First-principles data

According to r²SCAN + SOC, Cu3GaAl2Se6 [C2, No. 5] (remark: The undoped crystal's own electrons and holes change the coefficient by 10 μV/K or more up to 10¹⁸ per cm³ at 900 K, and the second set's often at heavier doping and lower temperature too. Those values hang on the gap, and on giving electrons and holes the same relaxation time. r2SCAN usually makes a gap too narrow. HSE06 gives these bands a gap of 1.87 eV) has a relaxation-time-normalized electrical conductivity of the undoped crystal along its most conductive axis at 600 K of 9.6e-05 ×10¹⁸ per Ω m s, a relaxation-time-normalized electrical conductivity of the undoped crystal along its most conductive axis at 900 K of 0.0070 ×10¹⁸ per Ω m s, a second-largest principal value of intrinsic σ/τ at 600 K of 9.3e-05 ×10¹⁸ per Ω m s, a second-largest principal value of intrinsic σ/τ at 900 K of 0.0070 ×10¹⁸ per Ω m s, an undoped conductivity-to-relaxation-time ratio in the third most conductive principal direction at 600 K of 8.7e-05 ×10¹⁸ per Ω m s and an undoped conductivity-to-relaxation-time ratio in the third most conductive principal direction at 900 K of 0.0063 ×10¹⁸ per Ω m s.
At the HSE06 + SOC level, LuAgSi [P-62m] shows a conductivity-to-relaxation-time ratio (undoped, a direction, 300 K) of 27 ×10¹⁸ per Ω m s, a conductivity-to-relaxation-time ratio (undoped, a direction, 600 K) of 28 ×10¹⁸ per Ω m s, a conductivity-to-relaxation-time ratio (undoped, a direction, 900 K) of 31 ×10¹⁸ per Ω m s, an intrinsic σ/τ along c at 300 K of 80 ×10¹⁸ per Ω m s, an intrinsic σ/τ along c at 600 K of 86 ×10¹⁸ per Ω m s and an intrinsic σ/τ along c at 900 K of 94 ×10¹⁸ per Ω m s.